{"formula": "tetragonal ordered Mg0.8Hg0.2S", "sg": "I-4", "xc": "HSE06 hybrid DFT", "computed E_gap [eV]": 3.4}
{"formula": "monoclinic Mg15O48RuSi16", "sg": "Cm", "xc": "HSE06 hybrid DFT", "computed E_gap [eV]": 4.1}
{"formula": "triclinic O48P16Sn3WZn4", "sg": "P1", "xc": "HSE06 hybrid DFT", "computed E_gap [eV]": 2.8}
{"formula": "orthorhombic Ca5Sb2Te2", "sg": "Cmce", "xc": "HSE06 hybrid DFT", "computed E_gap [eV]": 1.3}
{"formula": "tetragonal Bi2O2Te", "sg": "I4/mmm", "xc": "DFT (PBEsol)", "computed E_gap [eV]": 0.0}
{"formula": "monoclinic As12Tc2W", "sg": "C2/c", "xc": "HSE06 hybrid DFT", "computed E_gap [eV]": 0.0}
{"formula": "Hg2ZnTe3", "sg": "Cc", "xc": "HSE06 hybrid DFT", "computed E_gap [eV]": 0.7}
{"formula": "Ruddlesden–Popper Ba3O7Zr2", "xc": "HSE06 hybrid DFT", "computed E_gap [eV]": 4.7}
{"formula": "Sr2CdWO6", "sg": "P21/c", "xc": "HSE06 hybrid DFT", "computed E_gap [eV]": 4.7}
{"formula": "cubic Cd12GeSe16Zn3", "sg": "I-43m", "xc": "HSE06 hybrid DFT", "computed E_gap [eV]": 1.3}
{"formula": "tetragonal AlCa2ClO3", "sg": "P4/nmm", "xc": "r²SCAN+rVV10", "computed E_gap [eV]": 4.4}
{"formula": "hexagonal InGaO3", "sg": "P63/mmc", "xc": "HSE06+D3", "computed E_gap [eV]": 3.5, "measured": "InGaO3 (β-Ga2O3 type, C2/m): band gap 3.3 eV (approximate)"}
{"formula": "orthorhombic Fe2O5Sr3", "sg": "Immm", "xc": "HSE06 hybrid DFT", "computed E_gap [eV]": 2.0}
{"formula": "monoclinic Cl2Hg3O2", "sg": "P21/c", "xc": "DD-r²SCANH with spin-orbit coupling", "computed E_gap [eV]": 1.7}
{"formula": "BeHgSi2P4", "sg": "I-4", "xc": "an optimally tuned hybrid with spin-orbit coupling", "computed E_gap [eV]": 1.9}
{"formula": "orthorhombic Mn2O5Y", "sg": "Pbam", "xc": "HSE06 hybrid DFT", "computed E_gap [eV]": 3.0, "measured": "optical gap 1.21 eV"}